First-principles data

ωB97X-D3(BJ) gives gaseous IrBr2 (name: iridium dibromide) a Hirshfeld charge on the Ir atom of 0.21 e, a Hirshfeld charge on each Br atom of -0.10 e, a Hirshfeld spin population on the Ir atom of 2.36 and a Hirshfeld spin population on each Br atom of 0.32. ωB97X-D3(BJ) gives gaseous IrF3⁻ (quartet, anion of: iridium trifluoride) (remark: a ground state's spin is unsure) a Hirshfeld charge on the Ir atom of 0.08 e, a least positive Hirshfeld charge on one F atom of -0.44 e, a most positive Hirshfeld charge on one F atom of -0.32 e, a Hirshfeld spin population on the Ir atom of 2.45, a lowest Hirshfeld spin population on one F atom of 0.17 and a highest Hirshfeld spin population on one F atom of 0.21. ωB97X-D3(BJ) gives gaseous IrO(OH)2 (name: dihydroxooxoiridium) a Hirshfeld charge on the Ir atom of 0.44 e, a Hirshfeld charge on the lone O on the central Ir of -0.23 e, a Hirshfeld charge on each hydroxo ligand of -0.11 e, a Hirshfeld spin population on the Ir atom of 0.57, a Hirshfeld spin population on the lone O on the central Ir of 0.41 and a Hirshfeld spin population on each hydroxo ligand of 0.01. ωB97X-D3(BJ) gives gaseous IrO4 (name: iridium tetroxide) a Hirshfeld charge on the Ir atom of 0.93 e, a Hirshfeld charge on each O atom of -0.23 e, a Hirshfeld spin population on the Ir atom of 0.40 and a Hirshfeld spin population on each O atom of 0.15.